DFT results

| compound | functional | result |
|---|---|---|
| Pt(111) bonded to Ti2N(111) | r²SCAN+rVV10 | film–substrate separation 2.11 Å |
| BiOBr on GaS | HSE06 with r²SCAN's spin-orbit shift | calculated Eg(GaS) 3.297 eV; calculated Eg(BiOBr) 3.083 eV |
| NiSi on a Ge(100) substrate | r²SCAN with HSE06 band edges | ΦBn 0.58 eV; ΦBp 0.08 eV |
| Ag2SeO4(001) covered by Ba3As2O8(0001) | r²SCAN+rVV10 | interface separation energy 0.55 J/m²; shortest nearest-neighbour distance across the interface 2.32 Å; interfacial dipole shift -2.17 eV |